| Formula | Symmetry | System | Method | Result |
|---|---|---|---|---|
| Ir12CoRu2 | I4/m | - | r2SCAN | mass per unit volume 20.29 g/cm³; average nearest-neighbor distance 2.694 Å; cell length a 6.050 Å; unit-cell parameter c 11.48 Å; average distance d$_{avg}$ from Co to the 12 nearest atoms 2.700 Å; average distance d$_{avg}$ from Ru to the 12 nearest atoms 2.704 Å |
| tetragonal Ga$_2$GeBi | I$\bar{4}$2d, #122 | - | LDA | density of states N(E) averaged over approximately E$_F$ ± 0.4 eV 0.481 states/eV per atom |
| monoclinic SrCa$_5$Ga$_4$P$_8$ | C2, #5 | - | HSE06 | average distance d$_{avg}$ from Sr to the 6 nearest atoms 3.012 Å; average distance d$_{avg}$ from Ca to the 6 nearest atoms 3.035 Å |
| orthorhombic Y$_2$ScInN$_4$ | Pmm2, #25 | neutral Sc on the Y site (site 1 of 2), 32-atom simulation cell, with respect to the elemental phases | PBEsol | formation energy E$_f$ -0.3 eV |